DFT results

aqueous cleavage of the Si-N bond of Si(OSi(OH)3)(OH)2-NHSiH3 (a cluster model of nitride with silica on it) by HF2⁻ with NH4⁺, 3 extra explicit H2O, [preassociated etchant] = 1 M, associative mechanism
functional: LC-ωPBE-D3(BJ)/SMD//B3LYP-D4
remark: this method missed its lab check
Gibbs free energy of association of the separated reactants into the reactant complex at 25 °C: 11.5 kJ mol⁻¹
free energy of the Si–F bond-forming transition state TS1 relative to the isolated reactants at 25 °C: 44.1 kJ mol⁻¹
G(adduct intermediate) − G(separated reactants) at 25 °C: -4.2 kJ mol⁻¹
Gibbs free energy change ΔG on going from the separated reactants to the second TS (Si–N scission) at 25 °C: 2.5 kJ mol⁻¹
relative free energy of the product complex (PC) at 25 °C, with the sum of the isolated reactants set to zero: -31.9 kJ mol⁻¹

gallium nitride (GaN), fluorine–iron defect pair (F<sub>i</sub>–Fe<sub>Ga</sub>), charge -1, spin 5/2, about Cs symmetry, nucleus: N with 3 Ga at 1.90 to 1.99 Å and 1 Fe at 2.04 Å, 2.04 Å from the atom with the most spin, mean of 2 alike
functional: HSE06
isotropic ¹⁴N hfcc: 5.72 MHz
¹⁴N dipolar HFCC A<sub>dip</sub> (A∥ = A<sub>iso</sub> + 2A_dip): 1.35 MHz
¹⁴N NQCC: -1.00 MHz
nuclear quadrupole coupling asymmetry η: 0.73
∫(ρ↑ − ρ↓) dV over the atom's Voronoi cell: 0.156 electrons
s-projected spin magnetization within the atom's PAW sphere: 0.011 electrons

rhombohedral LaAlO3 (R-3c), Fe migration by the interstitial mechanism, path: the lowest for long-range travel along one line, charge +3
functional: PBEsol
remark: rough, as the host's stress is far from linear; a rival form or path lies close; the supercell may bias an open shell's anisotropy; not checked against measurements
lowest principal component of the activation elastic dipole tensor, transition state minus the orientation average of the ground state (positive if the crystal expands): -5.9 eV
intermediate principal value of the saddle-point elastic dipole tensor relative to the orientation-averaged ground state (positive = expansive): -3.0 eV
maximum eigenvalue of the elastic dipole difference P<sub>saddle</sub> − ⟨P<sub>gs</sub>⟩, with ⟨ ⟩ the average over orientations (positive = expansive): 24.8 eV

Aurivillius-phase strontium bismuth tantalate (Cmc2<sub>1</sub>, #36), cobalt at an interstitial site (Co<sub>i</sub>)
functional: r2SCAN with HSE06 band edges
remark: a lower state may be missing
zero-phonon line for hole capture in charge state +2: 2.02 eV
Franck–Condon relaxation energy on hole trapping by the +2 charge state: 0.83 eV
mean phonon energy ħω for hole capture at q = +2: 50 meV
lower-bound Huang-Rhys factor for capture of a hole by the defect with charge +2: 16.4
classical hole capture barrier from the configuration coordinate diagram (initial charge +2): 0.43 eV
300 K emission peak width (FWHM) for capture of a VBM hole by the +2 charge state: 0.56 eV

BAs (space group F-43m) doped with C to 1.1×10²¹ cm⁻³ (3.12% substitution of B), neutral dopants arranged periodically, fixed undoped r2SCAN cell, without spin-orbit interaction
functional: HSE06 on r2SCAN geometries
remark: not checked against measurements
E<sub>F</sub> relative to the CB edge (undoped host, rigid bands, equal number of added electrons): 0.307 eV
rigid-band density of states at the Fermi level of the undoped host at the same electron concentration: 6.7e+21 per eV per cm³

gallium arsenide (GaAs), copper–boron defect pair (Cu<sub>Ga</sub>–B<sub>Ga</sub>), charge -1, Cs symmetry, local vibrational mode: the highest of 3
functional: r2SCAN
proportion of the vibrational mode's kinetic energy localised on the boron of the defect: 0.94
squared amplitude of the normalised mass-weighted eigenvector on one As atom at a distance of 2.15 Å from the defect B: 0.04
vibration angle of the defect's B atom from a ⟨110⟩ direction: 17 degrees

IGZO (InGaZnO<sub>4</sub>) (P2/m, #10), vacancy–aluminum defect pair (v<sub>In</sub>–Al<sub>Zn</sub>), ordered-cation cell, In site, coordination number 6 (O), d<sub>avg</sub> = 2.19 Å, M = 2 μB (q = 0), M = 1 μB (q = -1)
functional: HISS + one-dimensional multiphonon theory with HSE06 coupling
remark: one charge is never the lowest (negative U); the same atoms are lower as another defect; the spin is unsure; other routes probably dominate; such values missed their lab check badly, and real capture can be far faster
direct multiphonon hole capture cross-section at room temperature, charge state -1: 2e-16 cm²

water-induced Si–C bond rupture facilitated by aqueous NH<sub>3</sub> in the organosilicate low-k model compound Si(OSiH<sub>3</sub>)<sub>2</sub>(OH)-CH<sub>3</sub>, 3 added explicit waters, c(etchant) = 1 mol/L, along the associative path
functional: LC-ωPBE-D3(BJ)/SMD//B3LYP-D4
remark: this method missed its lab check; the change with temperature is unreliable
log10 of the Eyring rate constant per bond (s⁻¹) at 80 °C and 1 M etchant: -13.8

[Ba(C<sub>2</sub>O<sub>4</sub>)(OH)(H<sub>2</sub>O)<sub>6</sub>]⁻(aq), distorted dodecahedral, singlet, ligand bound by 1 carboxyl O; ligand, in any protonation state: oxalate
functional: ωB97M-V/SMD//B3LYP-D4 with no outer waters
HOMO energy: -9.181 eV
orbital energy of the possibly diffuse LUMO: 0.411 eV
gas-to-solution transfer energy (continuum solvent model): -419.9 kJ mol⁻¹
dipole moment (origin at the center of mass): 24.23 D

reaction of SiF<sub>3</sub>-SiH<sub>3</sub> with H<sub>2</sub>O<sub>2</sub>/HF in water (Si-Si bond oxidation, silicon cluster model), multi-step oxidation pathway, 3 extra explicit waters, 1 mol L⁻¹ pre-associated etchant
functional: LC-ωPBE-D3(BJ)/SMD//B3LYP-D4
remark: this method missed its lab check; the change with temperature is unreliable
lg(k/s⁻¹) per bond from Eyring theory at 80 °C and c(preassociated etchant) = 1 mol/L: -0.7

amorphous In-Ga-Zn-O (In:Ga:Zn = 3:2:1), Zn atom (bonded to 5 O; 3.45 Å from the defect) at interstitial H (charge -1; as H on metal; nearest metals Ga at 1.7 Å, Ga at 1.9 Å, Ga at 2.8 Å, Ga at 2.9 Å and In at 3.3 Å)
functional: HSE06 on r2SCAN geometries
remark: such values missed their lab check; a learned potential made the glass; usually not the lowest form at this charge; the sign means little, as η is near 1
C_Q(⁶⁷Zn): -11.7 MHz

Si-Si bond oxidation of Si(OH)<sub>3</sub>-Si(OH)<sub>3</sub> (silicon cluster model) by H<sub>2</sub>O<sub>2</sub> in aqueous solution, reactants plus 3 explicit H2O, etchant conc. 1 M, multistep oxidative route
functional: LC-ωPBE-D3(BJ)/SMD//B3LYP-D4
remark: this method missed its lab check
activation free energy at 25 °C (largest rise from the reactants or any earlier minimum): 108.6 kJ mol⁻¹
log10 of the Eyring rate constant per bond (s⁻¹) at 25 °C and 1 M etchant: -6.2

amorphous In-Ga-Zn-O (In:Ga:Zn = 1:4:1), O atom (bonded to 1 In and 3 Ga at 1.84 to 2.61 Å), quenched structure 6, no defects
functional: r2SCAN
remark: such values missed their lab check; a learned potential made the glass
nuclear quadrupole coupling constant C_Q of ¹⁷O: 3.20 MHz
asymmetry parameter of the nuclear quadrupole interaction: 0.30

MoSi2 (I4/mmm), S migration by the interstitial mechanism
functional: RPBE on rescaled r2SCAN geometries
remark: not checked against measurements
classical (001) in-plane migration barrier (no ZPE): 0.92 eV
diffusion barrier in the (001) plane with r2SCAN zero-point correction: 0.91 eV

sapphire (alumina), germanium–calcium defect pair (Ge<sub>Al</sub>–Ca<sub>Al</sub>), charge +2, spin 1, about C1 symmetry, nucleus: Al with 6 O at 1.80 to 2.15 Å, 5.86 Å from the atom with the most spin
functional: DD-PBE0 on HSE06 geometries
remark: the isotropic part lacks core polarization
a<sub>iso</sub>(²⁷Al): -13.8 MHz
²⁷Al dipolar hyperfine coupling b (A<sub>∥</sub> = a<sub>iso</sub> + 2b): 0.33 MHz

dissociation of adsorbed SiF2I2 into adsorbed SiFI2 and F on the Co/Si-terminated CoSi2(110) surface
functional: r2SCAN+rVV10//rev-vdW-DF2
remark: the same calculation in rev-vdW-DF2 missed its lab check; the path may rise further; only an estimate, as no saddle converged
forward barrier E<sub>a</sub>,fwd, referenced to the adsorbed reactant: 0.00 eV
E<sub>a</sub>,app (from the gas-phase reactant): -0.89 eV